Computed values

| formula | space group | functional | remark | formation energy [eV per atom] |
|---|---|---|---|---|
| TaW6Al | R-3m | HSE06 | - | 0.0 |
| In2Ga2Al3P7 | R3m | PBEsol | - | -0.4 |
| NbMoPtAl5 | Pmm2 | PET-OMAD-S (machine-learned potential) | - | -0.5 |
| CdInAlSe4 | I-4 | LAK | doubtful: it includes the strain energy of another functional's geometry | -0.9 |
| Sc4TaCd5 | P4/mmm | TM | doubtful: the cell isn't fully relaxed | -0.1 |
| Ga4AlAs2Sb3 | Imm2 | SCAN | doubtful: it includes the strain energy of another functional's geometry | -0.2 |
| HfCo3 | Pm-3m | SevenNet-l3i5 (machine-learned potential) | - | -0.3 |
| RuCu2 | Cmcm | r2SCAN+rVV10 | doubtful: it includes the strain energy of another functional's geometry | 0.3 |
| In6BAs7 | R3m | MS1 | doubtful: it includes the strain energy of another functional's geometry | -0.1 |
| Pt4Se7Te | P3m1 | MACE-MPA-0 (machine-learned potential) | doubtful: it includes the strain energy of another functional's geometry | -0.4 |
| LiCu3 | Pm-3m | r²SCAN | - | 0.0 |
| TaW2SiGe | Pmc2_1 | r²SCAN | - | 0.0 |
| Cu7Ag | Fm-3m | r²SCAN | - | 0.1 |
| Ta4MoSSe9 | R3m | r2SCAN+rVV10 | - | -0.9 |
| C8H18N2Se4 | C2/m | optB88-vdW | doubtful: it includes the strain energy of another functional's geometry | -0.1 |
| KScS2 | P6_3/mmc | PBEsol | - | -1.8 |